DFT results

compound & space group & case & theory & result \\
\hline
Ga4Pt13Y6 & Im-3m & Ag dopant on a Pt site (6-fold site), 1 in 26 & HSE03 & density of states N(E) averaged over approximately EF ± 0.4 eV 0.348 states/eV per atom \\
PbAgBi & Cmc21 & - & DFT-PBEsol & average volume per atom 27.1 A^3/atom \\
Bi2BaO4 & R-3m & atomically thin sheet, 2 layers & r2SCAN+D3(BJ) & conduction-band effective mass 1.41 m_e \\
ordered YCu2Sn0.5Ge1.5 & C222 & Pt dopant on a Cu site (site 3 of 3), 1 in 12 & hybrid DFT (HSE06) & density of states N(E) averaged over approximately EF ± 0.4 eV 0.269 states/eV per atom \\